Computed values

- Al(Me-amd)Cl2* → AlCl2* + Me-amd* on Al/Ru-terminated RuAl(110), Me-amd: N,N'-dimethylacetamidinate: harmonic transition-state theory on optB88-vdW//rev-vdW-DF2 (remark: the same calculation in rev-vdW-DF2 missed its lab check on barriers) log10 k_fwd (s⁻¹) at 200 °C 10.8, log10 k_fwd (s⁻¹) at 300 °C 10.9, log10 k_fwd (s⁻¹) at 400 °C 11.0, log10 of the reverse rate coefficient in s⁻¹ per surface site at 300 °C, for unit coverages of the reacting species 12.0, log10 of the reactive sticking coefficient at 300 °C 0.0
- InGaZnO4 (IGZO) [P2/m, No. 10], (W_In–Sn_In) defect complex, with its cations ordered, on the In site with 6 O neighbours at a mean 2.19 Å and the In site with 6 O neighbours at a mean 2.19 Å, net spin 1 μB at charge +3 and 2 μB at charge +2, in a metastable form at charge +3: HSE06 (remark: the pair isn't bound at some charges; such barriers missed their lab check, and real ones can be far lower) Eb,n (classical, CC diagram, q = +3 before capture) 0.01 eV, non-radiative electron-capture barrier by Marcus theory, starting from charge state +3 0.01 eV, hole capture barrier from Marcus theory (initial charge state +2) 0.40 eV
- hydroxylated monoclinic HfO2(-111) with terminal and bridging OH densities of 2.3 and 2.3 nm⁻² respectively, band of the symmetric C-H stretch of CH3 bonded to In (2 modes per cell) at the reacting site after the step O-H* + InMe3 → O-InMe2* + CH4, 1.3 nm² cell: PBEsol (remark: not checked against measurements; another conformer than in r2SCAN+rVV10; noisy force constants; the product may have lower forms; rough, from few k-points) IIR per cell (in-plane, x + y) 8.7 km/mol
- single Fe adatom on free-standing monolayer h-BN with an H-terminated six-atom ring vacancy (6 rim atoms, one H each): rev-vdW-DF2 on r²SCAN+rVV10 geometries (remark: the same calculation in r2SCAN+rVV10 missed its lab check) ETS − E_free atom for penetration through the sheet -0.34 eV, transition-state energy for passing through the sheet, relative to an adatom on the pristine sheet -0.05 eV
- cubic gallium antimonide, Pd_Ga: DD-RSH-CAM (remark: this charge state isn't settled) nearest-neighbor Pd-Sb distance (charge state +1) 2.54 Å, Pd displacement from the ideal lattice site, charge state +1 0.15 Å
- (101) surface of α-cristobalite SiO2 with 4.9 Q³ silanols/nm², band of the Si-O stretch of OH bonded to Si (mixed with the motion of the slab's own bonds; 2 modes per cell) at the reacting site before the step O-HfI3* + H → O-HfI2* + HI (earlier: HfI4 binds at O-H and loses I as HI), 1.6 nm² cell: rev-vdW-DF2 (remark: such values missed their lab check in r2SCAN+rVV10) harmonic vibrational frequency (intensity-weighted average) 925 cm⁻¹
- conversion of the ring species cyclo[CH2CH2CH2CH2CH2CH]* to cyclo[CH2CH2CH2CH2CHCH]* with release of H* onto Ir(100): r²SCAN+rVV10//rev-vdW-DF2 (remark: not checked against measurements) ΔrE for separately adsorbed species -0.71 eV
- anatase titanium dioxide, Co_Ti, charge +2, spin 3/2, about C1 symmetry, nucleus: Co with 6 O at 1.76 to 1.93 Å, part of the defect and with the most spin: r²SCAN on HSE06 geometries (remark: a lower, rearranged state exists) atomic spin population (Voronoi partitioning) 1.077 electrons
- clean AlN(10-10) slab, surface Al atom (bonded to H and 3 N; 0.1 Å below the adsorbate-free surface's top heavy atom) beside intact adsorbed SiH2I2, coverage 1.08 per nm²: r²SCAN ΔSCF on r²SCAN+rVV10 geometries (remark: its lab check passed, but had no case like this; at best metastable, as a reacted form is lower) Al 2p3/2 chemical shift referenced to the substrate's own Al 2p3/2 line 1.02 eV, Al 2p3/2 initial-state shift vs. the substrate line 1.01 eV, final-state (screening) contribution to the Al 2p3/2 binding energy shift from the substrate line 0.01 eV
- amorphous In-Ga oxide (In:Ga = 1:5), O atom (of a hydroxyl; neighbours Ga at 1.91 Å (which has 4 O), Ga at 1.95 Å (5 O); H at 0.992 Å; 0.99 Å from the defect) at interstitial H (charge +1; as a hydroxyl; nearest metals Ga at 2.3 Å, Ga at 2.5 Å, Ga at 2.6 Å, Ga at 2.7 Å and Ga at 2.9 Å), 1 eV broadening, energy scale calibrated to ZnO's measured peak: r²SCAN with half a core hole (remark: not checked against measurements; a learned potential made the glass) O K-edge σ_abs at peak 1 of 3 1.05 Mb, σ_peak (O K-edge, 2nd of 3 peaks) 0.93 Mb, oxygen K-edge X-ray absorption cross section at peak 3 of 3 1.35 Mb
- the aqueous cleavage of the Si-O bond of Si(CH3)(OH)2-OSiH3 (a cluster model of a low-k organosilicate) by HF2⁻, 6 further explicit waters, etchant at 1 mol/L, associative path: r²SCAN-D4/SMD//B3LYP-D4 (remark: this method missed its lab check) maximum Gibbs energy rise from the reactants or any minimum to a later transition state at 25 °C 58.2 kJ/mol, decadic logarithm of the Eyring–Polanyi rate per bond in s⁻¹ at 25 °C with etchant at 1 mol dm⁻³ 2.6
- diamond-cubic germanium [Fd-3m, No. 227], Zn_i, at the measured lattice, charge +1, spin 1/2, about Td symmetry, nucleus: Ge with 4 Ge at 2.45 to 2.51 Å and 1 Zn at 2.87 Å, 2.87 Å from the atom with the most spin, mean of 6 alike: PBEsol on HSE06 geometries (remark: probably depends on the cell's size; the isotropic part lacks core polarization) isotropic ⁷³Ge hyperfine constant -11.2 MHz, ⁷³Ge axial hyperfine parameter b (defined by A∥ = a + 2b) -0.24 MHz
- amorphous Ga-Zn oxide (Ga:Zn = 1:5), O atom (bonded to 4 Zn; 3.72 Å from the defect) at an O vacancy (charge +2; the missing O was bonded to 1 Ga and 3 Zn; nearest metals Zn at 2.2 Å, Zn at 2.4 Å, Zn at 2.8 Å, Ga at 2.9 Å and Ga at 3.1 Å): r2SCAN (remark: such values missed their lab check; a learned potential made the glass; includes a lasting rearrangement of the glass) nuclear quadrupole coupling constant C_Q of ¹⁷O 1.38 MHz, ηQ 0.66
- La2Hf2O7 in the amorphous state, reaction La-O + NH3 → La-NH2 + H-O of one molecule with one La-O bond, at one 2.41 Å bond picked for a low transition state and for a low product, with the attacked La bonded to 6 O, and the leaving O to 1 Hf and 2 La at angles of 86° and 117° to the bond: r²SCAN+rVV10 (remark: barely checked against measurements; a learned potential made the glass; other bonds change too; probably about 0.2 eV too low, to judge by coupled cluster on molecules; the search is unsure in glasses with a metal; the energy may include a settling of the glass) reaction barrier measured from the free molecule and the empty glass 0.03 eV
- alpha-Al2O3 [R-3c], F on O's site next to Zn on Al's site, charge -1, spin 1/2, about C1 symmetry, nucleus: O with 4 Al at 1.86 to 1.98 Å, 3.17 Å from the atom with the most spin: r²SCAN on HSE06 geometries (remark: this charge is never the stable one; in a test radical the isotropic part was over 25% off the all-electron value) ¹⁷O isotropic hyperfine coupling constant -98.7 MHz, A_dip(¹⁷O) (A∥ = A_iso + 2A_dip) -5.93 MHz
- o-Hf0.5Zr0.5O2(100) on a-SiO2, O atom (bonded to 1 Si at 1.61 Å, 1 Hf at 2.17 Å and 1 Zr at 2.35 Å; 4.1 Å from the defect's centre; 0.1 Å into the amorphous SiO2 from the interface) at an O vacancy (charge +2; 3.0 Å into the orthorhombic Hf0.5Zr0.5O2 from the interface) in a stack: r²SCAN ΔSCF on HSE06 geometries (remark: atoms' shifts narrowly missed their lab check; one small model of the interface; the alloy is an ordered stand-in; includes this model's interface dipole) ΔEB(O 1s) relative to the mean defect-free o-Hf0.5Zr0.5O2 line 1.16 eV
- amorphous 1:1:2 indium-gallium-zinc oxide, O atom (bonded to 2 In and 2 Zn; 2.94 Å from the defect) at an O vacancy (charge +2; the missing O was bonded to 4 In; nearest metals In at 2.3 Å, In at 2.4 Å, In at 2.4 Å, Zn at 2.8 Å and In at 3.3 Å): r2SCAN (remark: such values missed their lab check; a learned potential made the glass; includes a lasting rearrangement of the glass) nuclear quadrupole coupling constant C_Q of ¹⁷O -3.00 MHz, ηQ 0.28
- amorphous Ga-Zn oxide (Ga:Zn = 5:1), O atom (bonded to 2 Ga and 1 Zn; 2.93 Å from the defect) at an O vacancy (charge 0; the missing O was bonded to 3 Ga; nearest metals Ga at 1.5 Å, Ga at 1.5 Å, Ga at 2.4 Å, Ga at 2.9 Å and Ga at 3.3 Å): HSE06 on r²SCAN geometries (remark: such values missed their lab check; a learned potential made the glass) nuclear quadrupole coupling constant C_Q of ¹⁷O 4.67 MHz
- reaction Ru(C2H5)Cp(CO)2* → Ru(C2H5)(CO)2* + (Cp)* on Ru(10-15) precovered with 4.1 C2H5 per nm², 1.69 nm² cell: RPBE//rev-vdW-DF2 (remark: the barrier may be far too high, as the path may not begin at the reactant's lowest pose; the saddle has no imaginary mode on a rigid slab; any barrier to entering the layer is left out; DFT didn't follow the whole path) Ea,app (from the gas-phase reactant) 2.51 eV
- rutile TiO2 with 2 Ti replaced by Sc and 1 by W in a supercell of 16 formula units, lowest arrangement found, stress-free, space group Cm: PBEsol (remark: not checked against measurements; the rutile cell can't hold a distortion that may lower it) lowest optical phonon frequency ω(Γ) for the 48-atom cell with no LO-TO correction 42 cm⁻¹, highest Γ-point optical phonon frequency (48-atom cell, without LO-TO splitting) 845 cm⁻¹
- reaction Pt(CH3)3(Cp)* → Pt(CH3)2(Cp)* + CH3* on Pt(111): RPBE//rev-vdW-DF2 (remark: this method puts whole depositions too far uphill; an adsorbate's ring lies on the surface, and has nearly left its metal) ΔrE for separately adsorbed species -1.43 eV
- third transition state in the aqueous cleavage of the B-O bond of B(OH)2-OSi(OH)3 (a cluster model of borosilicate glass) by water, 2 further explicit waters, in pure water, associative path; at this point: H transfer: B3LYP-D4/C-PCM B-O bond distance (bond to the leaving group) 1.587 Å, imag. freq. (abs. value) 601 cm⁻¹
- a-In-Zn-O (cation ratio In:Zn = 1:5), O atom (neighbours Zn at 1.98 Å (which has 4 O), In at 2.05 Å (4 O), In at 2.07 Å (5 O); 2.35 Å from the defect) at an O vacancy (charge +2; the missing O was bonded to 2 In and 2 Zn; nearest metals In at 2.4 Å, In at 2.5 Å, Zn at 2.6 Å, Zn at 2.6 Å and Zn at 3.4 Å), 1 eV broadening, energy scale calibrated to ZnO's measured peak: r²SCAN with half a core hole (remark: such values missed their lab check; a learned potential made the glass) O K-edge onset energy (σ = 0.25 Mb) 531.11 eV, centre of gravity of the oxygen K-edge X-ray absorption spectrum over 528–548 eV 538.24 eV, 1st peak energy in O K-XANES (of 3 peaks) 532.7 eV, O K-edge XAS peak position (peak 2 of 3) 535.8 eV, O K-edge absorption peak energy (3rd of 3 peaks) 541.0 eV
- monoclinic ZrO2 [P21/c], Cl on O's site next to a vacancy of O, charge +2, spin 1/2, on the O site with 3 Zr at a mean 2.09 Å and the O site with 3 Zr at a mean 2.09 Å, about C1 symmetry, nucleus: Zr with 6 O at 2.03 to 2.29 Å and 1 Cl at 2.55 Å, 6.07 Å from the atom with the most spin: HSE06 (remark: hardly checked against measurements for such a metal; much of the isotropic part may be the PAW potential's error; the isotropic part is numerically unsure by about 3 MHz; the orbital term is left out, and may be large; the isotropic part lacks core polarization) a_iso(⁹¹Zr) -11.9 MHz